Q: What does DFT (r2SCAN) give for Ti on Ga's site at the threading mixed (a+c) dislocation in GaN (P63mc) (Burgers vector 1/3⟨11-23⟩, line along [0001], glide plane (1-100), lowest core structure found, one defect per 10.4 Å of line)?
A: The distance from Ti to its nearest atom (at the core, charge +1) is 1.82 Å, the Löwdin charge of Ti (at the core, charge +1) is 1.29 e, the distance of its best site from the core's centre (charge +1) is 3.3 Å and the excess Voronoi volume of its best site in the clean core (charge +1) is 9.9 %.

Task: estimate the DFT (PBEsol) result for substitutional Ti (Ag site) at the 1/2⟨110⟩ dislocation of edge character in Ag (Fm-3m) (1/2⟨110⟩(111) slip system, dislocation line along ⟨112⟩, one defect every 9.9 Å along the dislocation).
Answer: distance from Ti to its nearest atom (in the bulk) 2.85 Å and Löwdin charge of Ti (in the bulk) 0.12 e

Q: What does DFT (r2SCAN) give for interstitially incorporated Ti in amorphous HfSiO4 (in the +4 charge state, mean over the most stable site of each cell) (remark: this method missed its lab check; a learned potential made the glass)?
A: The distance from Ti to its nearest atom is 1.79 Å.